Relaxed structures from a DFT study of interstitial H near the interface of orthorhombic Hf0.5Zr0.5O2(100) on amorphous Al2O3

They can include metastable forms and reference structures, such as a clean host or a free molecule. Learned potentials proposed many of the starting structures, and made any amorphous part.

A periodic cell (Al54HHf25O181Zr25, charge -1), relaxed in r2SCAN:
286
Lattice="11.3069 0 0 0.0483 11.343 0 0 0 24.4208" pbc="T T T"
O 7.116 3.964 0.031
O 6.209 1.598 0.084
O 3.623 8.197 0.113
O 7.501 8.729 0.139
O 4.485 10.793 0.098
O 1.382 3.422 0.16
O 4.699 4.489 0.221
O 8.616 6.139 0.152
O 10.083 10.103 0.386
O 9.005 2.191 0.495
O 11.131 6.458 0.524
O 1.812 10.999 0.528
Zr 6.433 11.094 0.938
Zr 1.916 1.665 1.132
Zr 8.872 4.265 1.138
Zr 4.144 6.399 1.055
Zr 11.102 8.334 1.221
Hf 1.08 5.078 1.42
Hf 9.881 0.634 1.541
Hf 5.549 3.046 1.454
Hf 7.548 7.223 1.506
Hf 3.253 9.743 1.46
O 3.793 1.829 1.795
O 8.177 10.966 1.967
O 10.656 4.043 2.067
O 1.551 8.597 2.061
O 5.937 6.165 2.228
O 9.45 7.929 2.415
O 0.42 1.144 2.489
O 2.806 5.641 2.53
O 5.097 10.213 2.466
O 7.318 3.413 2.552
O 6.07 1.22 2.7
O 3.872 8.003 2.729
O 1.64 3.4 2.781
O 8.379 5.678 2.791
O 10.584 10.279 2.861
O 0.386 6.399 3.107
O 7.104 8.546 3.108
O 2.652 10.941 3.126
O 9.402 1.767 3.218
O 4.884 3.936 3.216
Zr 4.359 0.644 3.725
Zr 8.816 9.665 3.711
Zr 11.156 2.895 3.783
Zr 2.123 7.434 3.792
Zr 6.601 5.13 3.866
Hf 7.566 1.844 4.073
Hf 3.082 4.089 4.114
Hf 9.892 6.372 4.075
Hf 5.335 8.66 4.088
Hf 0.811 10.901 4.101
O 3.181 2.023 4.623
O 0.949 8.864 4.644
O 7.724 11.12 4.623
O 10.012 4.34 4.658
O 5.448 6.618 4.691
O 0.155 1.281 5.131
O 2.422 5.827 5.13
O 9.226 8.099 5.09
O 4.695 10.394 5.12
O 6.948 3.53 5.184
O 5.81 1.304 5.374
O 1.321 3.553 5.411
O 8.105 5.832 5.377
O 3.563 8.132 5.379
O 10.373 10.373 5.438
O 8.851 2.018 5.831
O 4.357 4.29 5.839
O 11.136 6.565 5.816
O 6.635 8.852 5.798
O 2.095 11.083 5.838
Zr 1.959 1.789 6.417
Zr 8.759 4.083 6.42
Zr 4.241 6.369 6.413
Zr 11.017 8.634 6.416
Zr 6.52 10.904 6.399
Hf 9.987 0.613 6.737
Hf 0.978 5.147 6.731
Hf 7.781 7.422 6.71
Hf 3.271 9.701 6.746
Hf 5.504 2.875 6.751
O 6.1 6.248 7.24
O 3.794 1.712 7.3
O 10.598 3.98 7.302
O 1.553 8.577 7.289
O 8.327 10.818 7.314
O 0.465 1.107 7.745
O 2.748 5.659 7.712
O 7.272 3.407 7.761
O 9.538 7.943 7.765
O 5.061 10.202 7.795
O 6.156 1.154 8.047
O 8.472 5.667 7.991
O 3.922 7.955 7.997
O 10.656 10.201 8.046
O 1.627 3.389 8.067
O 7.175 8.505 8.431
O 9.412 1.771 8.49
O 4.909 3.974 8.493
O 0.395 6.283 8.459
O 2.694 10.806 8.503
Zr 6.647 5.158 9.021
Zr 2.144 7.385 9.021
Zr 4.401 0.58 9.067
Zr 11.122 2.867 9.07
Zr 8.842 9.701 9.112
Hf 0.834 10.818 9.312
Hf 7.619 1.851 9.429
Hf 3.115 4.005 9.382
Hf 9.905 6.38 9.365
Hf 5.407 8.576 9.407
O 5.387 6.532 9.816
O 0.944 8.81 9.908
O 3.198 1.968 9.954
O 10.063 4.355 10.004
O 7.727 11.181 9.969
O 2.476 5.734 10.243
O 0.196 1.191 10.318
O 7.042 3.59 10.348
O 9.339 8.098 10.419
O 4.769 10.326 10.486
O 8.077 5.892 10.556
O 10.311 10.436 10.65
O 5.747 1.353 10.739
O 1.31 3.492 10.75
O 3.553 8.065 10.654
O 6.871 8.897 10.956
O 8.892 2.007 11.185
O 4.382 4.219 11.233
O 11.142 6.591 11.191
O 2.134 10.927 11.2
Zr 1.869 1.559 11.557
Zr 4.124 6.272 11.643
Zr 8.619 4.156 11.68
Zr 11.084 8.752 11.667
Zr 6.527 10.85 11.724
Hf 0.797 5.049 11.951
Hf 7.91 7.419 11.978
Hf 3.42 9.528 12.121
Hf 10.007 0.611 12.201
Hf 5.306 2.714 12.258
O 5.929 6.868 12.32
O 10.444 4.104 12.682
O 2.388 5.897 12.739
O 1.547 8.535 12.724
O 8.454 10.68 12.736
O 3.4 1.973 12.798
O 0.374 1.647 12.963
O 7.086 3.349 12.98
O 5.277 9.699 13.048
O 8.307 5.695 13.112
O 11.15 10.366 13.111
O 9.703 8.084 13.154
O 6.027 0.874 13.255
O 3.82 7.703 13.417
Al 5.626 7.858 13.861
O 7.404 8.242 13.854
O 2.919 10.439 13.926
O 9.407 1.97 13.957
Al 10.952 2.987 13.997
O 1.361 3.867 13.96
Al 2.114 7.159 14.031
Al 8.659 9.507 14.118
Al 2.884 2.903 14.23
O 4.408 3.805 14.15
Al 1.219 9.966 14.2
Al 7.881 2.709 14.401
O 0.337 6.344 14.406
Al 7.686 5.766 14.768
O 5.929 6.107 14.779
Al 10.245 7.376 14.788
Al 6.276 0.305 14.901
Al 4.476 5.2 15.2
O 1.6 8.483 15.192
Al 4.037 9.861 15.207
O 7.697 10.546 15.27
O 8.051 4.14 15.441
O 2.769 5.854 15.353
O 10.024 9.088 15.417
O 6.908 1.807 15.519
Al 1 4.975 15.468
O 5.23 8.531 15.487
O 2.348 2.079 15.582
O 10.777 3.91 15.614
O 0.76 11.018 15.634
O 8.949 6.613 15.744
O 4.939 11.264 15.874
Al 1.611 0.926 16.558
Al 10.991 10.028 16.608
Al 9.342 3.988 16.682
O 3.102 9.794 16.698
O 4.476 4.851 16.944
H 0.788 7.076 16.906
Al 6.071 8.138 17.008
Al 1.999 8.396 16.979
Al 8.161 10.308 16.959
Al 7.287 1.988 17.208
O 9.033 2.328 17.307
O 1.318 4.909 17.297
O 7.819 8.631 17.32
O 6.63 6.461 17.415
O 9.749 10.943 17.41
Al 2.974 5.599 17.54
Al 4.23 10.929 17.581
Al 8.526 6.904 17.687
O 7.235 0.294 17.75
O 0.411 1.373 17.797
O 3.191 7.333 17.796
O 2.747 0.646 17.9
Al 5.96 4.856 17.914
O 0.635 9.271 17.878
O 6.422 3.195 17.995
O 8.9 5.088 17.981
O 5.34 9.417 17.951
Al 10.043 1.19 18.281
Al 0.303 5.95 18.419
O 10.23 7.146 18.399
O 5.021 0.25 19.066
Al 1.602 1.114 19.217
Al 11.307 8.354 19.326
O 3.151 5.363 19.365
Al 6.882 0.133 19.469
O 1.243 7.061 19.45
Al 5.022 9.258 19.648
O 10.894 4.817 19.67
O 5.845 4.969 19.675
O 7.943 6.851 19.732
Al 3.084 7.268 19.738
O 10.201 2.201 19.788
O 1.684 2.865 19.772
O 8.828 0.252 19.927
Al 9.088 5.194 19.905
O 5.006 7.521 19.917
O 3.24 9.237 19.875
O 0.515 11.227 20.041
O 9.797 8.964 20.168
O 4.453 2.835 20.325
O 8.129 3.767 20.32
Al 3.062 3.891 20.269
O 6.833 1.65 20.37
Al 0.091 3.306 20.379
Al 6.278 3.396 20.427
Al 6.299 6.473 20.362
O 6.474 10.036 20.376
Al 4.407 1.09 20.469
O 2.733 0.572 20.555
Al 8.613 2.05 20.628
Al 10.239 10.634 20.676
Al 2.042 10.254 20.761
O 0.807 8.954 20.987
Al 8.887 7.723 21.121
O 9.345 6.032 21.543
O 3.04 7.192 21.823
O 5.001 0.315 21.979
O 2.534 4.308 21.962
O 0.201 2.825 22.104
O 6.417 6.269 22.099
O 7.75 8.714 22.073
Al 6.326 10.323 22.119
O 6.212 3.536 22.26
O 8.729 2.081 22.403
Al 0.276 8.115 22.419
O 2.773 10.115 22.437
O 10.263 10.598 22.427
O 0.473 6.358 22.454
Al 2.138 5.917 22.65
O 5.298 8.921 22.565
Al 3.592 8.572 22.803
Al 1.776 2.996 22.909
O 9.878 8.002 22.941
Al 3.633 0.156 23.116
Al 6.585 7.799 23.127
Al 10.054 6.024 23.282
O 2.725 1.62 23.392
Al 7.259 2.505 23.356
Al 10.184 2.493 23.407
Al 6.048 4.988 23.398
Al 8.853 9.597 23.414
O 7.444 10.897 23.386
O 10.024 4.248 23.767
O 0.82 8.958 23.833
Al 0.249 10.698 23.816
O 11.159 1.119 24.213
O 5.92 6.704 24.348
O 2.421 5.852 24.385

A periodic cell (Al54HHf25O181Zr25, charge +1), relaxed in r2SCAN:
286
Lattice="11.3069 0 0 0.0483 11.343 0 0 0 24.4208" pbc="T T T"
O 7.108 3.949 0.021
O 6.187 1.592 0.073
O 3.615 8.182 0.106
O 7.511 8.709 0.132
O 4.481 10.782 0.089
O 1.379 3.403 0.153
O 4.691 4.48 0.217
O 8.616 6.117 0.151
O 10.078 10.081 0.383
O 9.002 2.174 0.514
O 11.124 6.448 0.517
O 1.802 10.978 0.534
Zr 6.425 11.087 0.92
Zr 1.905 1.643 1.124
Zr 8.86 4.242 1.138
Zr 4.134 6.387 1.051
Zr 11.098 8.323 1.232
Hf 5.534 3.034 1.448
Hf 1.07 5.06 1.411
Hf 3.249 9.73 1.449
Hf 9.876 0.612 1.543
Hf 7.542 7.205 1.502
O 3.781 1.813 1.799
O 8.167 10.945 1.969
O 10.646 4.039 2.072
O 1.549 8.587 2.067
O 5.924 6.15 2.228
O 9.437 7.911 2.413
O 0.413 1.128 2.495
O 7.303 3.402 2.546
O 2.79 5.631 2.529
O 5.087 10.204 2.465
O 6.062 1.207 2.688
O 3.866 7.986 2.723
O 1.628 3.387 2.778
O 8.367 5.661 2.793
O 10.58 10.252 2.854
O 0.372 6.394 3.107
O 7.091 8.528 3.108
O 2.644 10.924 3.127
O 9.393 1.751 3.221
O 4.869 3.922 3.217
Zr 4.345 0.638 3.706
Zr 8.8 9.65 3.693
Zr 11.144 2.883 3.773
Zr 2.112 7.422 3.782
Zr 6.585 5.119 3.858
Hf 7.552 1.832 4.054
Hf 3.063 4.079 4.106
Hf 9.877 6.358 4.066
Hf 5.319 8.655 4.073
Hf 0.803 10.888 4.089
O 3.162 2.013 4.623
O 0.937 8.848 4.649
O 7.71 11.107 4.624
O 9.997 4.326 4.662
O 5.438 6.612 4.696
O 0.145 1.27 5.13
O 2.408 5.818 5.141
O 9.211 8.084 5.082
O 4.681 10.387 5.123
O 6.935 3.515 5.176
O 5.792 1.297 5.36
O 1.301 3.551 5.417
O 8.09 5.818 5.383
O 3.546 8.124 5.371
O 10.354 10.363 5.429
O 8.838 2.009 5.828
O 4.338 4.284 5.841
O 11.12 6.548 5.834
O 6.616 8.849 5.803
O 2.076 11.069 5.84
Zr 1.946 1.778 6.399
Zr 8.748 4.062 6.398
Zr 4.22 6.358 6.394
Zr 11.001 8.621 6.394
Zr 6.508 10.901 6.375
Hf 9.982 0.604 6.714
Hf 5.487 2.865 6.727
Hf 0.96 5.133 6.736
Hf 7.753 7.418 6.686
Hf 3.26 9.693 6.726
O 6.08 6.236 7.239
O 3.783 1.694 7.293
O 10.578 3.986 7.317
O 1.536 8.565 7.301
O 8.315 10.816 7.317
O 0.454 1.093 7.736
O 2.727 5.653 7.745
O 9.51 7.929 7.742
O 7.248 3.4 7.751
O 5.051 10.194 7.804
O 6.146 1.143 8.029
O 8.441 5.656 7.996
O 3.912 7.949 7.981
O 10.647 10.181 8.038
O 1.611 3.378 8.069
O 9.405 1.765 8.481
O 4.881 3.962 8.492
O 0.365 6.273 8.527
O 7.166 8.501 8.451
O 2.69 10.783 8.508
Zr 4.382 0.593 9.048
Zr 6.599 5.146 9
Zr 2.132 7.385 9.003
Zr 11.117 2.844 9.06
Zr 8.842 9.706 9.076
Hf 9.834 6.361 9.309
Hf 0.829 10.799 9.291
Hf 7.602 1.84 9.383
Hf 3.083 4.008 9.382
Hf 5.369 8.616 9.358
O 5.378 6.556 9.797
O 3.177 1.965 9.941
O 0.912 8.76 9.926
O 10.061 4.363 10.009
O 7.73 11.187 9.982
O 0.215 1.173 10.287
O 7.05 3.574 10.334
O 2.384 5.733 10.3
O 9.362 8.082 10.377
O 4.752 10.346 10.518
O 8.039 5.893 10.562
O 3.542 8.073 10.641
O 5.743 1.369 10.711
O 10.298 10.447 10.654
O 1.298 3.458 10.763
O 6.814 8.936 10.973
O 8.924 2.026 11.172
O 4.393 4.245 11.194
O 2.091 10.884 11.194
Zr 1.863 1.527 11.55
Zr 8.656 4.111 11.606
Zr 4.172 6.295 11.602
O 10.996 6.551 11.628
Zr 11.098 8.797 11.683
Zr 6.52 10.908 11.717
Hf 7.861 7.497 11.871
Hf 0.97 5.031 11.996
Hf 3.418 9.543 12.113
Hf 9.975 0.579 12.209
Hf 5.347 2.759 12.224
O 5.962 6.849 12.328
O 3.443 1.954 12.74
O 8.433 10.637 12.739
O 10.47 4.246 12.771
O 2.569 5.84 12.787
O 1.553 8.517 12.769
O 0.337 1.636 12.932
O 7.103 3.49 12.963
O 8.498 5.777 13.081
O 9.652 8.146 13.073
O 11.143 10.349 13.147
O 6.115 0.973 13.217
O 5.263 9.793 13.169
O 3.846 7.75 13.409
Al 10.152 6.428 13.541
O 9.382 2.051 13.917
O 1.418 3.801 13.894
Al 5.624 7.822 13.89
O 7.428 8.088 13.927
O 2.888 10.442 13.894
Al 10.959 2.978 13.967
Al 2.161 7.147 14.026
O 4.461 3.756 14.14
Al 2.945 2.848 14.191
O 0.475 6.216 14.189
Al 8.669 9.447 14.15
Al 1.226 9.883 14.223
Al 7.898 2.862 14.396
Al 7.676 5.963 14.701
O 5.905 6.099 14.757
Al 6.38 0.408 14.866
Al 4.227 9.97 15.019
Al 4.495 5.144 15.196
O 7.646 10.539 15.231
O 9.288 6.61 15.335
O 1.581 8.374 15.276
O 8.097 4.33 15.392
Al 1.024 4.952 15.392
O 2.785 5.793 15.367
O 6.992 1.901 15.508
O 5.283 8.547 15.486
O 2.397 2.075 15.564
O 10.817 3.924 15.578
H 9.493 7.545 15.586
O 9.757 9.298 15.62
O 0.799 10.958 15.653
O 4.978 0.034 15.8
Al 1.693 0.884 16.517
O 3.234 9.925 16.515
Al 9.361 4.098 16.645
Al 11.012 10.002 16.636
Al 8.37 10.264 16.839
Al 2.204 8.624 16.94
O 4.485 4.894 16.953
Al 6.131 8.184 16.994
Al 7.357 1.978 17.212
O 9.1 2.417 17.224
O 1.168 5.263 17.212
O 6.694 6.484 17.392
O 7.871 8.626 17.378
Al 2.946 5.66 17.479
Al 4.346 10.998 17.491
O 9.88 10.992 17.541
O 7.39 0.27 17.72
O 0.529 1.466 17.734
O 3.097 7.381 17.77
O 0.718 9.153 17.819
O 2.797 0.603 17.872
O 6.486 3.223 17.936
Al 5.987 4.867 17.894
O 5.326 9.419 17.92
O 8.94 5.157 18.001
Al 8.477 6.979 18.018
Al 10.166 1.311 18.125
O 10.301 7.162 18.349
Al 0.218 5.862 18.605
O 5.096 0.308 18.967
Al 1.672 1.089 19.186
O 3.111 5.341 19.296
Al 0.059 8.351 19.342
Al 6.928 0.07 19.432
O 1.218 6.995 19.502
Al 4.982 9.223 19.606
O 5.89 4.969 19.657
O 10.16 2.07 19.752
O 1.668 2.836 19.761
O 10.845 4.699 19.752
O 7.938 6.868 19.782
Al 3.051 7.245 19.762
O 3.21 9.206 19.838
O 4.972 7.482 19.863
Al 9.062 5.099 20.004
O 0.551 11.202 19.996
O 8.698 0.126 20.165
Al 3.044 3.879 20.244
O 9.835 8.916 20.165
O 6.777 1.623 20.33
O 4.449 2.846 20.289
O 8.127 3.675 20.32
O 6.403 9.996 20.337
Al 4.495 1.088 20.422
Al 0.061 3.159 20.401
Al 6.269 3.379 20.419
Al 6.264 6.474 20.387
O 2.805 0.551 20.511
Al 8.567 1.926 20.652
Al 10.243 10.619 20.669
Al 2.065 10.258 20.753
O 0.841 8.942 20.984
Al 8.924 7.725 21.199
O 9.319 5.995 21.567
O 3.041 7.17 21.808
O 2.506 4.291 21.937
O 5.033 0.307 21.959
O 0.189 2.74 22.113
O 6.413 6.271 22.105
O 7.74 8.733 22.065
Al 6.349 10.297 22.086
O 6.196 3.538 22.245
O 8.707 2.065 22.419
O 0.464 6.351 22.443
Al 0.283 8.114 22.417
O 2.787 10.109 22.423
O 10.316 10.573 22.423
Al 2.127 5.898 22.644
O 5.297 8.907 22.558
Al 3.593 8.56 22.798
Al 1.773 2.97 22.903
O 9.869 7.991 22.902
Al 3.663 0.153 23.086
Al 6.582 7.802 23.139
Al 7.226 2.498 23.342
Al 10.066 5.995 23.305
O 2.725 1.597 23.385
Al 10.166 2.458 23.428
Al 6.039 4.983 23.402
Al 8.853 9.607 23.418
O 7.44 10.886 23.388
O 10.035 4.22 23.772
O 0.82 8.931 23.843
Al 0.259 10.679 23.822
O 11.152 1.097 24.234
O 2.413 5.835 24.376
O 5.916 6.694 24.351

A periodic cell (Al54HHf25O181Zr25, net moment 1 μB), relaxed in r2SCAN:
286
Lattice="11.3069 0 0 0.0483 11.343 0 0 0 24.4208" pbc="T T T"
O 7.108 3.956 0.03
O 6.19 1.596 0.082
O 3.616 8.187 0.113
O 7.512 8.705 0.128
O 4.479 10.788 0.099
O 1.378 3.409 0.161
O 4.691 4.484 0.224
O 8.614 6.12 0.155
O 10.077 10.086 0.387
O 9.005 2.179 0.524
O 11.122 6.451 0.527
O 1.801 10.982 0.543
Zr 6.425 11.091 0.929
Zr 1.904 1.649 1.134
Zr 8.862 4.248 1.143
Zr 4.135 6.39 1.056
Zr 11.097 8.328 1.234
Hf 1.069 5.066 1.42
Hf 5.535 3.039 1.456
Hf 7.543 7.21 1.504
Hf 3.248 9.733 1.459
Hf 9.876 0.613 1.551
O 3.781 1.817 1.803
O 8.167 10.945 1.972
O 10.647 4.039 2.078
O 1.548 8.585 2.071
O 5.927 6.153 2.228
O 9.438 7.913 2.416
O 0.414 1.129 2.503
O 2.793 5.632 2.535
O 5.089 10.204 2.47
O 7.305 3.404 2.556
O 6.063 1.209 2.694
O 3.867 7.989 2.729
O 1.629 3.388 2.782
O 8.367 5.665 2.796
O 10.581 10.253 2.859
O 0.374 6.39 3.117
O 7.092 8.529 3.111
O 2.645 10.924 3.134
O 9.393 1.749 3.229
O 4.871 3.925 3.223
Zr 4.348 0.635 3.717
Zr 8.804 9.648 3.705
Zr 11.146 2.883 3.782
Zr 2.114 7.422 3.792
Zr 6.587 5.12 3.865
Hf 7.553 1.832 4.065
Hf 3.065 4.08 4.115
Hf 9.878 6.355 4.075
Hf 5.322 8.651 4.084
Hf 0.803 10.885 4.101
O 3.163 2.012 4.625
O 7.711 11.105 4.625
O 9.991 4.322 4.662
O 5.433 6.606 4.699
O 0.938 8.846 4.654
O 0.144 1.268 5.137
O 2.408 5.817 5.148
O 9.212 8.08 5.086
O 4.683 10.383 5.127
O 6.933 3.517 5.188
O 5.795 1.294 5.362
O 1.302 3.551 5.414
O 8.088 5.818 5.386
O 3.55 8.12 5.378
O 10.355 10.357 5.431
O 8.831 2.003 5.834
O 4.336 4.277 5.848
O 11.116 6.543 5.839
O 6.618 8.841 5.807
O 2.077 11.067 5.845
Zr 1.948 1.779 6.406
Zr 8.748 4.065 6.413
Zr 4.222 6.355 6.409
Zr 10.994 8.615 6.41
Zr 6.512 10.895 6.385
Hf 9.976 0.598 6.724
Hf 5.493 2.858 6.738
Hf 0.956 5.132 6.747
Hf 7.759 7.411 6.707
Hf 3.258 9.688 6.736
O 6.077 6.236 7.249
O 3.787 1.686 7.291
O 10.584 3.969 7.303
O 1.535 8.556 7.302
O 8.319 10.793 7.313
O 0.458 1.085 7.742
O 7.26 3.394 7.775
O 2.727 5.649 7.752
O 9.506 7.933 7.753
O 5.053 10.186 7.804
O 6.153 1.135 8.026
O 8.448 5.655 7.996
O 3.903 7.95 7.99
O 10.652 10.177 8.039
O 1.615 3.371 8.056
O 9.403 1.741 8.478
O 4.881 3.945 8.487
O 0.359 6.267 8.533
O 7.162 8.493 8.46
O 2.693 10.776 8.51
Zr 6.607 5.132 9.014
Zr 2.123 7.381 9.017
Zr 4.396 0.574 9.051
Zr 11.111 2.83 9.061
Zr 8.849 9.681 9.085
Hf 0.831 10.802 9.292
Hf 7.606 1.836 9.41
Hf 3.093 3.992 9.37
Hf 9.834 6.309 9.375
Hf 5.372 8.599 9.374
O 5.345 6.549 9.796
O 3.181 1.945 9.934
O 0.919 8.774 9.922
O 10.023 4.32 9.968
O 7.724 11.165 9.969
O 0.206 1.165 10.31
O 2.402 5.716 10.303
O 6.97 3.542 10.382
O 9.378 8.062 10.404
O 7.903 5.9 10.547
O 4.757 10.328 10.521
O 10.3 10.446 10.645
O 5.737 1.334 10.705
O 1.321 3.431 10.737
O 3.53 8.069 10.66
O 6.82 8.916 10.989
O 8.908 2.002 11.148
O 4.364 4.245 11.196
O 2.094 10.878 11.196
Zr 1.887 1.511 11.557
Zr 8.64 4.152 11.625
Zr 4.211 6.303 11.607
O 11.164 6.559 11.551
Zr 11.113 8.824 11.689
Zr 6.537 10.897 11.723
Hf 7.881 7.481 11.903
Hf 1.105 5.004 11.957
Hf 3.431 9.547 12.13
Hf 9.988 0.613 12.175
Hf 5.391 2.778 12.187
O 5.973 6.836 12.369
O 3.458 1.979 12.73
O 8.468 10.644 12.725
O 10.543 4.375 12.76
O 2.612 5.877 12.815
O 1.563 8.54 12.787
O 0.335 1.692 12.917
O 7.061 3.564 13.005
O 9.714 8.069 13.061
O 11.149 10.372 13.149
O 6.158 0.999 13.205
O 8.531 5.815 13.247
Al 10.281 6.288 13.203
O 5.262 9.843 13.184
O 3.862 7.795 13.44
O 9.378 2.161 13.865
Al 10.969 3.045 13.947
O 1.443 3.834 13.901
Al 5.649 7.833 13.923
O 7.439 8.17 13.893
O 2.886 10.474 13.897
Al 2.157 7.182 14.042
Al 8.696 9.469 14.146
Al 2.962 2.856 14.196
O 4.457 3.785 14.153
O 0.433 6.265 14.22
Al 1.228 9.902 14.231
Al 7.88 2.906 14.401
Al 7.684 5.963 14.833
O 5.912 6.131 14.807
Al 6.394 0.428 14.858
Al 4.236 9.995 15.016
Al 4.488 5.169 15.206
O 7.682 10.584 15.226
O 1.587 8.403 15.29
Al 1.013 5.001 15.395
O 2.776 5.835 15.38
O 6.997 1.92 15.51
O 2.391 2.048 15.539
O 8.097 4.322 15.459
O 5.306 8.585 15.506
O 10.818 3.956 15.577
O 9.754 9.284 15.62
H 9.298 7.622 15.736
O 0.779 10.963 15.662
O 4.993 0.055 15.802
O 8.875 6.753 15.941
Al 1.685 0.881 16.521
O 3.229 9.961 16.508
Al 11.001 9.991 16.64
Al 9.378 4.079 16.681
Al 8.346 10.281 16.857
O 4.452 4.88 16.96
Al 6.112 8.206 17.042
Al 2.213 8.65 16.95
Al 7.353 2 17.214
O 9.106 2.399 17.233
O 1.164 5.274 17.223
Al 2.934 5.679 17.485
O 6.609 6.501 17.467
O 7.816 8.693 17.451
Al 4.347 11.024 17.495
O 9.874 10.983 17.55
O 7.381 0.297 17.728
O 0.524 1.469 17.744
O 3.099 7.399 17.781
O 0.722 9.166 17.83
O 2.794 0.622 17.88
Al 5.945 4.874 17.921
Al 8.502 6.943 17.851
O 5.276 9.443 17.942
O 6.477 3.236 17.953
Al 10.162 1.297 18.145
O 8.954 5.108 18.05
O 10.312 7.157 18.362
Al 0.221 5.868 18.625
O 5.097 0.348 18.968
Al 1.669 1.101 19.193
O 3.107 5.352 19.304
Al 0.052 8.351 19.342
Al 6.921 0.09 19.436
O 1.225 7.006 19.518
Al 4.972 9.231 19.628
O 5.861 4.967 19.685
O 7.96 6.854 19.747
O 10.16 2.084 19.762
O 1.667 2.845 19.773
O 10.856 4.715 19.783
Al 3.053 7.254 19.775
O 4.972 7.494 19.887
O 3.204 9.211 19.863
Al 9.049 5.124 19.984
O 0.547 11.217 20.007
O 8.7 0.142 20.164
O 9.837 8.93 20.168
O 4.442 2.853 20.31
O 8.123 3.691 20.345
Al 3.043 3.891 20.253
O 6.39 10.021 20.344
Al 4.491 1.098 20.432
O 6.776 1.633 20.353
Al 0.059 3.172 20.414
Al 6.268 3.388 20.436
Al 6.289 6.483 20.362
O 2.802 0.556 20.519
Al 8.566 1.945 20.661
Al 10.24 10.626 20.673
Al 2.056 10.267 20.765
O 0.834 8.953 20.993
Al 8.909 7.725 21.16
O 9.316 6.009 21.57
O 3.039 7.177 21.822
O 2.501 4.301 21.947
O 5.027 0.318 21.972
O 0.189 2.742 22.125
O 6.421 6.278 22.094
O 7.739 8.738 22.054
Al 6.346 10.307 22.093
O 6.19 3.542 22.261
O 8.707 2.068 22.431
Al 0.271 8.123 22.421
O 2.782 10.117 22.436
O 10.313 10.581 22.429
O 0.46 6.361 22.453
O 5.296 8.917 22.565
Al 2.121 5.909 22.654
Al 3.592 8.569 22.806
Al 1.773 2.978 22.911
O 9.863 7.999 22.914
Al 3.66 0.16 23.098
Al 6.584 7.803 23.129
Al 7.226 2.505 23.35
Al 10.055 6.005 23.299
O 2.723 1.605 23.394
Al 10.166 2.464 23.436
Al 6.042 4.993 23.403
Al 8.854 9.602 23.415
O 7.439 10.887 23.395
O 10.032 4.227 23.775
O 0.818 8.937 23.846
Al 0.257 10.684 23.828
O 11.151 1.101 24.242
O 5.912 6.697 24.344
O 2.41 5.841 24.385
